We ran PET-OMAD-S (machine-learned potential) on InGa4AlN6 (P3) and found that its lowest optical phonon at the zone centre (negative if imaginary) is 123.1 cm⁻¹.